Relaxed structures from a DFT study of In on Si's site at the Si core of the basal 90° Shockley partial in SiC (P63mc)

They can include metastable forms and reference structures, such as a clean host or a free molecule. Learned potentials proposed many of the starting structures, and made any amorphous part.

The defect in the dipole's cell (C448InSi447, charge +2, net moment 1 μB), relaxed in r2SCAN:
896
Lattice="19.5304 -20.1947 -1.4829 17.7455 20.1947 1.5496 0 0 12.3107" pbc="T T T"
C 7.01 -2.975 -0.083
Si 5.331 -2.251 -0.1
C 19.094 -17.971 -0.021
Si 20.898 -17.346 -0.027
C 20.979 -15.453 -0.005
C 15.686 -15.424 0
Si 17.464 -14.799 0.002
Si 22.774 -14.831 -0.001
C 17.498 -12.909 0.019
C 22.813 -12.925 0.023
Si 15.739 -12.272 0.022
Si 21.041 -12.29 0.023
Si 26.388 -12.324 0.045
C 10.43 -10.409 0.028
C 15.737 -10.396 0.037
C 21.053 -10.394 0.039
Si 13.965 -9.774 0.038
Si 19.273 -9.763 0.042
Si 24.621 -9.758 0.046
C 8.65 -7.944 0.007
Si 10.422 -7.349 0.04
C 31.818 -5.328 0.039
Si 6.935 -4.847 -0.031
Si 28.187 -4.609 0.04
C 33.735 -2.816 0.01
C 28.181 -2.622 0.015
Si 31.974 -2.169 0.005
C 26.4 -10.405 0.05
C 13.944 -7.898 0.053
C 19.253 -7.867 0.058
C 24.619 -7.838 0.058
C 29.979 -7.843 0.056
Si 15.699 -7.257 0.06
Si 21.024 -7.239 0.061
Si 26.401 -7.193 0.058
C 10.414 -5.503 0.063
C 15.649 -5.375 0.082
C 20.974 -5.348 0.078
C 26.389 -5.259 0.066
Si 12.141 -4.815 0.084
Si 17.396 -4.729 0.084
Si 22.743 -4.714 0.089
C 12.086 -2.932 0.13
C 17.283 -2.836 0.103
C 22.637 -2.831 0.115
Si 15.484 -2.219 0.117
Si 20.803 -2.195 0.103
Si 26.243 -2.1 0.106
C 15.258 -0.334 0.143
C 20.58 -0.307 0.125
Si 18.769 0.323 0.118
Si 10.321 -2.405 0.156
C 25.842 -0.233 0.225
Si 13.428 0.278 0.193
Si 24.025 0.372 0.184
C 9.897 -0.573 0.452
C 8.309 -0.557 1.101
Si 7.89 -2.389 1.443
C 2.922 -0.317 1.42
C 29.555 -0.2 1.393
Si 4.755 0.292 1.37
C 4.933 2.182 1.434
Si 6.776 2.765 1.44
Si 18.244 -17.332 1.521
C 23.653 -15.474 1.534
C 18.324 -15.443 1.537
Si 14.835 -14.772 1.542
Si 20.109 -14.813 1.538
Si 7.768 -7.341 1.539
C 7.78 -5.489 1.522
C 4.434 -2.872 1.451
C 30.993 -2.763 1.548
Si 2.71 -2.212 1.457
Si 34.67 -2.191 1.542
Si 29.201 -2.088 1.53
C 34.868 -0.294 1.517
Si 36.679 0.333 1.517
Si 31.416 0.401 1.482
C 31.58 2.279 1.53
Si 33.366 2.888 1.534
Si 28.176 3.036 1.54
C 6.817 4.672 1.495
Si 10.433 10.421 1.545
C 15.8 12.308 1.533
C 21.1 12.29 1.535
Si 17.585 12.932 1.53
Si 22.872 12.895 1.536
Si 12.247 12.958 1.534
C 17.643 14.826 1.511
C 22.908 14.769 1.513
Si 14.104 15.476 1.513
Si 19.435 15.454 1.505
C 19.549 17.351 1.475
Si 17.807 17.994 1.48
C 25.487 -12.951 1.577
C 14.855 -12.894 1.557
C 20.149 -12.916 1.558
Si 13.093 -12.264 1.56
Si 18.384 -12.283 1.561
Si 23.712 -12.302 1.568
C 13.089 -10.403 1.573
C 18.389 -10.396 1.577
C 23.726 -10.396 1.581
Si 11.315 -9.799 1.57
Si 16.615 -9.764 1.58
Si 21.943 -9.762 1.582
Si 27.292 -9.761 1.591
C 11.304 -7.941 1.579
C 16.59 -7.876 1.597
C 21.931 -7.857 1.598
C 27.298 -7.827 1.595
Si 13.056 -7.294 1.594
Si 18.354 -7.246 1.6
Si 23.711 -7.225 1.602
Si 29.084 -7.193 1.59
C 13.022 -5.422 1.619
C 18.299 -5.358 1.619
C 23.675 -5.325 1.618
C 29.098 -5.251 1.58
Si 9.544 -4.912 1.603
Si 14.755 -4.751 1.626
Si 20.057 -4.721 1.62
Si 25.45 -4.663 1.617
Si 30.927 -4.676 1.571
C 19.94 -2.827 1.637
C 25.367 -2.751 1.643
Si 18.127 -2.204 1.643
Si 23.493 -2.173 1.648
C 10.51 2.084 1.647
C 15.94 2.201 1.643
C 21.253 2.231 1.632
C 26.44 2.388 1.618
Si 12.304 2.766 1.644
Si 17.699 2.839 1.629
Si 22.978 2.892 1.624
C 12.238 4.669 1.602
C 17.615 4.727 1.604
C 22.92 4.772 1.601
C 28.178 4.872 1.556
Si 8.626 5.28 1.561
Si 14.021 5.328 1.599
Si 19.374 5.371 1.598
Si 24.657 5.449 1.591
Si 29.951 5.462 1.553
C 8.636 7.213 1.555
C 13.993 7.236 1.576
C 19.339 7.262 1.579
C 24.643 7.312 1.577
C 29.954 7.324 1.569
Si 12.205 7.856 1.569
Si 17.557 7.882 1.575
Si 22.866 7.912 1.578
Si 28.181 7.934 1.57
C 12.209 9.77 1.551
C 17.551 9.773 1.556
C 22.858 9.778 1.563
Si 15.777 10.405 1.551
Si 21.088 10.406 1.556
Si 26.399 10.392 1.568
C 9.558 -3.084 1.667
C 14.655 -2.859 1.655
Si 12.869 -2.259 1.678
C 17.919 -0.318 1.655
C 23.242 -0.284 1.709
Si 16.104 0.308 1.673
Si 21.418 0.34 1.663
C 12.579 -0.378 1.759
Si 26.558 0.561 1.772
Si 10.705 0.185 1.891
Si 7.491 0.207 2.749
C 5.616 -0.359 2.88
Si 28.911 0.568 2.927
Si 6.935 -4.847 3.046
C 7.01 -2.975 2.995
Si 5.332 -2.251 2.977
C 32.216 -0.267 3.024
Si 2.067 0.321 2.97
C 7.683 2.104 2.969
C 2.233 2.212 2.991
Si 4.052 2.824 2.981
Si 5.928 5.327 3.035
C 20.288 14.811 3.048
Si 22.07 15.427 3.044
Si 16.78 15.463 3.047
C 16.891 17.363 3.025
C 19.091 -17.972 3.059
Si 20.896 -17.347 3.052
C 20.978 -15.454 3.074
C 15.684 -15.426 3.077
Si 17.462 -14.801 3.079
Si 22.774 -14.831 3.078
C 17.497 -12.91 3.096
C 22.812 -12.926 3.101
Si 15.737 -12.274 3.099
Si 21.041 -12.291 3.101
Si 26.389 -12.325 3.123
C 10.43 -10.411 3.106
C 15.736 -10.397 3.115
C 21.052 -10.396 3.118
C 26.4 -10.405 3.127
Si 13.965 -9.775 3.115
Si 19.273 -9.764 3.12
Si 24.621 -9.761 3.125
C 8.65 -7.945 3.084
C 13.943 -7.899 3.131
C 19.252 -7.868 3.136
C 24.62 -7.844 3.137
C 29.976 -7.836 3.129
Si 10.422 -7.35 3.117
Si 15.699 -7.258 3.138
Si 21.024 -7.239 3.139
Si 26.401 -7.197 3.137
C 10.414 -5.503 3.14
C 26.389 -5.269 3.147
C 31.814 -5.324 3.111
Si 28.185 -4.608 3.117
C 33.729 -2.814 3.084
C 28.178 -2.626 3.093
Si 31.966 -2.164 3.076
Si 34.031 0.35 3.05
C 34.197 2.238 3.07
C 28.996 2.394 3.076
Si 9.544 2.689 3.139
Si 30.776 2.955 3.074
C 9.527 4.622 3.118
C 14.936 4.708 3.144
C 20.275 4.742 3.141
C 25.548 4.839 3.127
C 30.806 4.817 3.089
Si 11.32 5.291 3.131
Si 16.707 5.354 3.138
Si 22.024 5.395 3.135
Si 27.299 5.482 3.101
C 11.311 7.214 3.109
C 16.672 7.252 3.117
C 21.996 7.277 3.117
C 27.295 7.334 3.107
Si 9.53 7.855 3.094
Si 14.885 7.869 3.112
Si 20.216 7.891 3.115
Si 25.519 7.927 3.113
C 9.538 9.779 3.083
C 14.884 9.769 3.093
C 20.208 9.773 3.097
C 25.512 9.782 3.107
Si 13.107 10.407 3.088
Si 18.437 10.407 3.092
Si 23.738 10.399 3.098
C 13.13 12.321 3.074
C 18.457 12.302 3.072
C 23.741 12.268 3.08
Si 14.923 12.938 3.07
Si 20.234 12.923 3.07
C 14.977 14.838 3.054
C 15.648 -5.375 3.16
C 20.973 -5.347 3.155
Si 12.141 -4.815 3.162
Si 17.395 -4.73 3.162
Si 22.74 -4.709 3.157
C 12.086 -2.932 3.208
C 17.282 -2.837 3.182
C 22.626 -2.813 3.176
Si 10.322 -2.405 3.234
Si 15.483 -2.219 3.196
Si 20.792 -2.196 3.177
Si 26.255 -2.11 3.182
C 15.256 -0.335 3.222
C 20.572 -0.309 3.187
Si 18.762 0.322 3.189
Si 24.049 0.391 3.222
C 13.247 2.169 3.196
C 18.606 2.215 3.171
C 23.873 2.271 3.167
Si 15.019 2.817 3.177
Si 20.35 2.858 3.162
Si 25.566 2.988 3.161
C 25.934 -0.221 3.319
Si 13.427 0.278 3.271
C 9.897 -0.573 3.53
C 8.309 -0.557 4.179
Si 4.756 0.292 4.448
C 4.434 -2.873 4.529
Si 7.89 -2.389 4.52
Si 2.711 -2.212 4.534
C 2.924 -0.318 4.498
C 29.61 -0.21 4.463
C 4.933 2.182 4.511
Si 6.776 2.764 4.517
C 17.993 19.891 4.539
Si 18.237 -17.334 4.6
C 23.653 -15.475 4.612
C 18.32 -15.444 4.616
Si 14.832 -14.773 4.619
Si 20.107 -14.815 4.617
C 14.855 -12.895 4.635
C 20.148 -12.917 4.636
Si 13.093 -12.267 4.637
Si 18.382 -12.285 4.639
Si 23.712 -12.303 4.646
Si 11.316 -9.798 4.646
Si 7.768 -7.342 4.616
C 7.781 -5.489 4.6
Si 30.928 -4.678 4.648
C 30.995 -2.77 4.624
Si 34.663 -2.19 4.619
Si 29.21 -2.087 4.601
C 34.85 -0.293 4.6
Si 36.671 0.333 4.598
Si 31.414 0.39 4.555
C 31.578 2.273 4.604
Si 33.361 2.886 4.611
Si 28.16 3.042 4.63
C 6.818 4.672 4.573
C 28.177 4.876 4.632
Si 8.626 5.28 4.638
Si 29.949 5.462 4.632
C 8.635 7.212 4.632
C 29.954 7.323 4.646
Si 12.205 7.856 4.646
Si 28.181 7.932 4.648
C 12.208 9.771 4.629
C 17.551 9.772 4.634
C 22.858 9.777 4.638
Si 10.432 10.424 4.621
Si 15.777 10.405 4.629
Si 21.088 10.405 4.633
Si 26.399 10.391 4.644
C 15.801 12.308 4.611
C 21.1 12.289 4.613
Si 17.585 12.932 4.608
Si 22.872 12.895 4.614
Si 12.245 12.962 4.609
C 17.644 14.826 4.589
C 22.908 14.769 4.591
Si 14.102 15.477 4.588
Si 19.435 15.454 4.583
C 19.55 17.351 4.553
Si 17.808 17.995 4.558
C 25.487 -12.951 4.654
C 13.088 -10.405 4.651
C 18.388 -10.397 4.655
C 23.726 -10.396 4.66
Si 16.615 -9.765 4.658
Si 21.943 -9.762 4.66
Si 27.292 -9.761 4.67
C 11.305 -7.94 4.656
C 16.59 -7.877 4.675
C 21.931 -7.858 4.675
C 27.298 -7.829 4.675
Si 13.057 -7.293 4.672
Si 18.354 -7.246 4.678
Si 23.71 -7.226 4.676
Si 29.084 -7.193 4.667
C 13.022 -5.422 4.697
C 18.299 -5.358 4.697
C 23.673 -5.325 4.689
C 29.097 -5.252 4.656
Si 9.544 -4.913 4.68
Si 14.756 -4.751 4.704
Si 20.057 -4.721 4.698
Si 25.448 -4.667 4.691
C 9.558 -3.084 4.745
C 14.656 -2.859 4.734
C 19.94 -2.826 4.715
C 25.359 -2.756 4.71
Si 18.127 -2.204 4.721
Si 23.486 -2.176 4.709
C 17.919 -0.318 4.73
C 23.221 -0.288 4.707
Si 21.404 0.341 4.715
C 10.511 2.083 4.726
C 15.94 2.201 4.72
C 21.249 2.232 4.701
C 26.426 2.404 4.7
Si 12.305 2.766 4.722
Si 17.699 2.839 4.707
Si 22.974 2.895 4.699
C 12.238 4.669 4.679
C 17.615 4.727 4.681
C 22.919 4.773 4.675
Si 14.02 5.328 4.677
Si 19.374 5.371 4.676
Si 24.657 5.449 4.665
C 13.993 7.236 4.654
C 19.339 7.262 4.656
C 24.644 7.311 4.654
Si 17.557 7.881 4.653
Si 22.866 7.911 4.651
Si 12.87 -2.259 4.756
C 12.579 -0.378 4.838
Si 16.104 0.308 4.75
Si 26.624 0.571 4.916
Si 10.706 0.185 4.969
Si 7.491 0.207 5.827
Si 28.79 0.56 5.935
C 5.616 -0.359 5.958
Si 2.067 0.321 6.046
C 7.683 2.104 6.047
C 19.092 -17.972 6.134
Si 20.897 -17.347 6.129
Si 6.935 -4.847 6.124
C 7.01 -2.976 6.072
Si 5.332 -2.251 6.055
C 32.176 -0.267 6.121
Si 34.011 0.349 6.139
C 2.233 2.211 6.068
C 29.004 2.394 6.142
Si 4.052 2.824 6.059
Si 30.765 2.951 6.145
Si 5.928 5.326 6.113
C 13.129 12.323 6.149
Si 14.922 12.939 6.147
Si 20.234 12.923 6.148
C 14.975 14.839 6.13
C 20.288 14.811 6.126
Si 22.07 15.427 6.121
Si 16.779 15.464 6.124
C 16.887 17.364 6.102
C 20.978 -15.454 6.151
C 15.677 -15.43 6.156
Si 17.458 -14.803 6.158
Si 22.774 -14.831 6.155
C 17.495 -12.912 6.175
C 22.812 -12.926 6.179
Si 15.735 -12.277 6.178
Si 21.041 -12.29 6.179
Si 26.388 -12.325 6.2
C 10.431 -10.407 6.181
C 15.736 -10.399 6.193
C 21.052 -10.395 6.196
C 26.4 -10.405 6.205
Si 13.965 -9.775 6.193
Si 19.273 -9.764 6.197
Si 24.62 -9.759 6.203
C 8.65 -7.944 6.161
C 13.944 -7.899 6.209
C 19.253 -7.868 6.214
C 24.619 -7.839 6.214
C 29.978 -7.843 6.203
Si 10.422 -7.35 6.194
Si 15.699 -7.257 6.216
Si 21.024 -7.239 6.217
Si 26.4 -7.195 6.216
C 10.415 -5.503 6.218
C 15.649 -5.375 6.238
C 20.973 -5.348 6.233
C 26.386 -5.264 6.226
C 31.815 -5.324 6.188
Si 12.141 -4.815 6.239
Si 17.396 -4.728 6.24
Si 22.742 -4.714 6.229
Si 28.182 -4.611 6.191
C 22.635 -2.829 6.242
C 33.725 -2.812 6.161
C 28.167 -2.621 6.164
Si 31.959 -2.165 6.154
Si 26.228 -2.113 6.249
Si 23.973 0.371 6.244
C 18.608 2.216 6.248
C 34.186 2.236 6.151
C 23.857 2.269 6.242
Si 9.545 2.689 6.217
Si 20.354 2.857 6.241
Si 25.544 3.003 6.212
C 9.527 4.622 6.196
C 14.937 4.708 6.222
C 20.276 4.743 6.216
C 25.542 4.847 6.209
C 30.808 4.816 6.165
Si 11.32 5.291 6.209
Si 16.709 5.354 6.216
Si 22.02 5.411 6.205
Si 27.3 5.476 6.182
C 11.311 7.214 6.187
C 16.673 7.252 6.195
C 21.993 7.288 6.19
C 27.297 7.33 6.188
Si 9.531 7.854 6.171
Si 14.885 7.869 6.19
Si 20.215 7.895 6.191
Si 25.52 7.928 6.19
C 9.538 9.779 6.16
C 14.884 9.77 6.171
C 20.207 9.775 6.174
C 25.513 9.782 6.183
Si 13.107 10.408 6.165
Si 18.437 10.408 6.17
Si 23.738 10.397 6.175
C 18.457 12.303 6.15
C 23.741 12.267 6.158
C 12.086 -2.932 6.286
C 17.284 -2.835 6.261
Si 10.322 -2.405 6.312
Si 15.485 -2.219 6.274
Si 20.8 -2.194 6.252
C 15.259 -0.334 6.301
C 20.572 -0.305 6.254
C 25.77 -0.245 6.343
Si 13.429 0.278 6.35
Si 18.764 0.324 6.262
C 13.248 2.169 6.274
Si 15.02 2.817 6.256
C 9.897 -0.573 6.607
C 8.309 -0.557 7.257
Si 4.756 0.292 7.525
C 4.434 -2.873 7.606
Si 7.89 -2.389 7.598
Si 2.71 -2.213 7.611
C 2.923 -0.318 7.575
C 29.424 -0.197 7.58
Si 31.348 0.397 7.645
C 4.933 2.182 7.589
Si 6.776 2.764 7.595
C 19.549 17.351 7.63
Si 17.807 17.995 7.635
C 17.994 19.891 7.614
Si 18.239 -17.334 7.675
C 23.653 -15.475 7.69
C 18.321 -15.445 7.692
Si 14.825 -14.783 7.698
Si 20.108 -14.814 7.693
C 25.487 -12.951 7.732
C 14.85 -12.902 7.713
C 20.148 -12.916 7.714
Si 13.092 -12.266 7.715
Si 18.382 -12.284 7.716
Si 23.712 -12.302 7.723
C 13.088 -10.404 7.727
C 18.389 -10.396 7.733
C 23.726 -10.395 7.738
Si 11.315 -9.798 7.725
Si 16.615 -9.764 7.734
Si 21.944 -9.759 7.738
Si 27.293 -9.763 7.747
C 11.304 -7.94 7.734
Si 7.768 -7.342 7.694
Si 13.057 -7.293 7.749
Si 29.087 -7.202 7.739
C 7.781 -5.489 7.677
C 29.105 -5.271 7.724
Si 30.928 -4.68 7.722
C 30.991 -2.761 7.696
Si 34.665 -2.191 7.694
Si 29.196 -2.108 7.681
C 23.152 -0.358 7.676
C 34.861 -0.295 7.669
Si 36.675 0.332 7.671
C 31.554 2.271 7.686
Si 33.348 2.881 7.691
Si 28.177 3.009 7.698
C 6.818 4.672 7.65
C 22.912 4.807 7.739
C 28.176 4.853 7.715
Si 8.626 5.28 7.716
Si 24.658 5.462 7.746
Si 29.947 5.451 7.708
C 8.635 7.212 7.71
C 13.994 7.236 7.732
C 19.341 7.263 7.734
C 24.645 7.321 7.732
C 29.953 7.316 7.723
Si 12.205 7.856 7.724
Si 17.558 7.881 7.731
Si 22.865 7.912 7.73
Si 28.185 7.937 7.724
C 12.209 9.77 7.706
C 17.551 9.773 7.712
C 22.857 9.778 7.716
Si 10.433 10.421 7.697
Si 15.777 10.405 7.707
Si 21.087 10.406 7.71
Si 26.399 10.392 7.722
C 15.8 12.309 7.688
C 21.1 12.29 7.691
Si 17.585 12.932 7.685
Si 22.872 12.894 7.691
Si 12.245 12.96 7.686
C 17.643 14.826 7.666
C 22.908 14.769 7.669
Si 14.101 15.478 7.665
Si 19.435 15.454 7.66
C 16.591 -7.875 7.752
C 21.934 -7.852 7.753
C 27.3 -7.832 7.751
Si 18.355 -7.244 7.756
Si 23.713 -7.216 7.756
C 13.023 -5.422 7.774
C 18.302 -5.355 7.775
C 23.68 -5.307 7.77
Si 9.544 -4.913 7.758
Si 14.756 -4.751 7.782
Si 20.06 -4.717 7.776
Si 25.463 -4.653 7.78
C 9.558 -3.084 7.822
C 14.656 -2.859 7.811
C 19.947 -2.821 7.794
C 25.401 -2.721 7.82
Si 12.87 -2.259 7.834
Si 18.132 -2.202 7.799
Si 23.489 -2.181 7.783
C 17.93 -0.316 7.811
Si 16.11 0.309 7.83
Si 21.404 0.336 7.796
Si 26.365 0.6 7.824
C 10.511 2.084 7.803
C 15.943 2.201 7.799
C 21.257 2.234 7.782
C 26.424 2.393 7.759
Si 12.305 2.766 7.8
Si 17.702 2.839 7.786
Si 22.97 2.938 7.768
C 12.238 4.669 7.757
C 17.617 4.727 7.759
Si 14.021 5.328 7.755
Si 19.378 5.371 7.754
C 12.58 -0.378 7.916
Si 10.706 0.185 8.047
Si 7.491 0.207 8.904
C 5.616 -0.359 9.035
C 7.01 -2.976 9.15
Si 5.332 -2.251 9.132
Si 2.067 0.321 9.123
C 7.683 2.104 9.124
C 2.233 2.211 9.145
Si 4.052 2.824 9.136
C 19.092 -17.972 9.211
Si 20.897 -17.347 9.206
C 20.978 -15.454 9.228
C 15.682 -15.428 9.232
Si 17.461 -14.801 9.233
Si 22.774 -14.831 9.232
C 8.65 -7.944 9.24
Si 6.935 -4.847 9.202
C 33.729 -2.815 9.238
Si 31.965 -2.166 9.23
C 32.201 -0.27 9.171
Si 34.02 0.347 9.199
Si 28.807 0.477 9.183
C 34.19 2.235 9.223
C 28.95 2.331 9.245
Si 30.744 2.925 9.235
C 30.792 4.796 9.247
Si 5.928 5.327 9.191
Si 9.531 7.855 9.249
C 9.538 9.779 9.237
C 14.884 9.769 9.248
Si 13.107 10.407 9.242
Si 18.437 10.407 9.247
C 13.129 12.322 9.227
C 18.457 12.303 9.228
C 23.74 12.267 9.235
Si 14.922 12.939 9.224
Si 20.234 12.923 9.225
C 14.975 14.839 9.206
C 20.288 14.811 9.203
Si 22.07 15.426 9.199
Si 16.779 15.464 9.201
C 16.888 17.363 9.179
C 17.496 -12.91 9.251
C 22.812 -12.925 9.257
Si 15.736 -12.275 9.253
Si 21.041 -12.289 9.256
Si 26.388 -12.324 9.278
C 10.431 -10.406 9.262
C 15.736 -10.398 9.269
C 21.053 -10.393 9.273
C 26.4 -10.405 9.283
Si 13.965 -9.775 9.27
Si 19.274 -9.762 9.275
Si 24.62 -9.758 9.28
C 13.944 -7.899 9.286
C 19.255 -7.865 9.291
C 24.62 -7.837 9.292
C 29.977 -7.841 9.284
Si 10.422 -7.35 9.273
Si 15.699 -7.257 9.293
Si 21.027 -7.234 9.294
Si 26.404 -7.198 9.293
C 10.414 -5.503 9.296
C 15.65 -5.374 9.316
C 20.978 -5.34 9.311
C 26.403 -5.271 9.302
C 31.815 -5.326 9.264
Si 12.141 -4.815 9.317
Si 17.397 -4.728 9.317
Si 22.745 -4.696 9.315
Si 28.22 -4.65 9.275
C 17.286 -2.835 9.338
C 22.639 -2.799 9.336
C 28.26 -2.722 9.255
Si 20.804 -2.187 9.335
Si 26.431 -2.142 9.329
Si 18.776 0.325 9.349
C 18.612 2.217 9.328
C 23.863 2.506 9.319
Si 9.545 2.689 9.294
Si 15.021 2.817 9.333
Si 20.36 2.856 9.321
Si 25.575 3.048 9.33
C 9.527 4.622 9.273
C 14.938 4.708 9.299
C 20.279 4.742 9.297
C 25.573 4.883 9.284
Si 11.32 5.291 9.287
Si 16.71 5.353 9.294
Si 22.024 5.407 9.292
Si 27.315 5.499 9.258
C 11.311 7.214 9.264
C 16.673 7.252 9.272
C 21.996 7.286 9.273
C 27.306 7.347 9.262
Si 14.885 7.869 9.268
Si 20.217 7.894 9.27
Si 25.523 7.931 9.269
C 20.207 9.775 9.252
C 25.514 9.785 9.262
Si 23.738 10.398 9.254
C 12.086 -2.932 9.363
Si 10.321 -2.405 9.389
Si 15.486 -2.219 9.351
C 15.261 -0.334 9.378
C 20.595 -0.3 9.351
C 26.724 -0.219 9.408
Si 13.43 0.278 9.427
In 24.145 0.409 9.387
C 13.248 2.169 9.351
C 9.897 -0.573 9.685
C 8.309 -0.557 10.334
Si 4.756 0.292 10.603
C 4.434 -2.872 10.684
Si 7.89 -2.389 10.675
Si 2.71 -2.213 10.689
C 2.924 -0.318 10.653
C 34.855 -0.294 10.746
C 29.638 -0.235 10.656
Si 36.674 0.333 10.749
Si 31.422 0.38 10.716
C 4.933 2.182 10.666
Si 6.776 2.765 10.673
C 6.818 4.672 10.728
C 17.643 14.826 10.744
C 22.908 14.769 10.746
Si 14.102 15.477 10.743
Si 19.435 15.454 10.738
C 19.549 17.351 10.708
Si 17.807 17.994 10.712
C 17.993 19.891 10.691
Si 18.242 -17.332 10.753
C 23.653 -15.474 10.767
C 18.322 -15.443 10.77
Si 14.839 -14.767 10.775
Si 20.109 -14.813 10.771
C 25.487 -12.951 10.81
C 14.858 -12.891 10.791
C 20.149 -12.915 10.791
Si 13.095 -12.264 10.793
Si 18.383 -12.283 10.793
Si 23.712 -12.302 10.8
C 13.089 -10.402 10.806
C 18.389 -10.396 10.809
C 23.726 -10.395 10.815
Si 11.316 -9.797 10.804
Si 16.615 -9.764 10.812
Si 21.945 -9.759 10.815
Si 27.293 -9.762 10.825
C 11.305 -7.939 10.812
C 16.591 -7.875 10.829
C 21.935 -7.851 10.83
C 27.3 -7.831 10.831
Si 7.768 -7.342 10.772
Si 13.057 -7.293 10.827
Si 18.355 -7.244 10.833
Si 23.714 -7.215 10.833
Si 29.089 -7.203 10.828
C 7.78 -5.489 10.755
C 23.682 -5.305 10.848
C 29.11 -5.273 10.823
Si 9.544 -4.913 10.836
Si 30.938 -4.689 10.808
Si 25.464 -4.646 10.838
C 31.018 -2.783 10.788
C 25.406 -2.707 10.843
Si 34.665 -2.191 10.773
Si 29.243 -2.115 10.776
C 31.575 2.267 10.762
Si 33.358 2.883 10.764
Si 28.164 3.045 10.797
C 12.238 4.669 10.835
C 17.617 4.727 10.837
C 28.181 4.88 10.79
Si 8.626 5.281 10.794
Si 14.021 5.328 10.832
Si 19.378 5.371 10.832
Si 24.66 5.46 10.827
Si 29.951 5.462 10.791
C 8.636 7.213 10.787
C 13.994 7.236 10.809
C 19.341 7.263 10.812
C 24.646 7.32 10.811
C 29.956 7.324 10.802
Si 12.205 7.856 10.801
Si 17.558 7.881 10.808
Si 22.866 7.911 10.811
Si 28.185 7.938 10.805
C 12.209 9.77 10.784
C 17.551 9.773 10.789
C 22.857 9.778 10.795
Si 10.433 10.422 10.776
Si 15.777 10.405 10.784
Si 21.087 10.406 10.788
Si 26.399 10.392 10.801
C 15.8 12.309 10.766
C 21.1 12.29 10.768
Si 17.585 12.932 10.763
Si 22.872 12.895 10.769
Si 12.245 12.959 10.763
C 13.023 -5.422 10.852
C 18.302 -5.356 10.852
Si 14.756 -4.751 10.859
Si 20.06 -4.718 10.854
C 9.558 -3.084 10.9
C 14.656 -2.859 10.888
C 19.947 -2.822 10.872
Si 12.87 -2.259 10.911
Si 18.132 -2.202 10.877
Si 23.496 -2.184 10.892
C 17.929 -0.316 10.889
Si 16.109 0.309 10.907
Si 21.423 0.337 10.904
C 10.511 2.084 10.881
C 15.943 2.201 10.876
C 21.261 2.233 10.864
C 26.428 2.405 10.865
Si 12.305 2.766 10.877
Si 17.702 2.839 10.863
Si 22.975 2.938 10.869
C 22.913 4.809 10.85
C 12.58 -0.378 10.992
C 23.184 -0.361 11.062
Si 10.706 0.185 11.124
Si 26.739 0.6 11.155
Si 7.491 0.207 11.982
C 5.615 -0.359 12.113
Si 28.863 0.58 12.129
Si 2.067 0.321 12.201
C 7.683 2.104 12.202
C 2.233 2.211 12.223
Si 4.052 2.824 12.214
C 32.216 -0.272 12.267
Si 34.032 0.349 12.289
C 34.194 2.237 12.302
C 29.031 2.419 12.308
Si 30.782 2.966 12.306
C 30.818 4.827 12.323
Si 5.928 5.327 12.268
Si 27.299 5.483 12.336
C 11.311 7.214 12.342
C 16.672 7.252 12.35
C 27.296 7.336 12.341
Si 9.531 7.855 12.327
Si 14.885 7.869 12.345
Si 20.215 7.895 12.349
Si 25.52 7.93 12.348
C 9.539 9.779 12.316
C 14.884 9.77 12.326
C 20.206 9.776 12.33
C 25.513 9.784 12.341
Si 13.107 10.407 12.32
Si 18.437 10.408 12.325
Si 23.738 10.398 12.332
C 13.128 12.323 12.305
C 18.457 12.303 12.305
C 23.74 12.267 12.313
Si 14.922 12.939 12.302
Si 20.234 12.923 12.303
C 14.975 14.838 12.285
C 20.288 14.811 12.281
Si 22.07 15.427 12.276
Si 16.779 15.463 12.28
C 16.888 17.363 12.257
C 13.247 2.169 12.428
C 18.61 2.216 12.405
C 23.866 2.267 12.403
Si 9.544 2.689 12.372
Si 15.02 2.817 12.41
Si 20.357 2.857 12.398
Si 25.554 2.993 12.392
C 9.527 4.622 12.351
C 14.937 4.708 12.377
C 20.277 4.743 12.376
C 25.545 4.844 12.366
Si 11.32 5.291 12.364
Si 16.709 5.354 12.371
Si 22.02 5.411 12.378
C 21.993 7.288 12.357
C 17.994 19.891 13.768
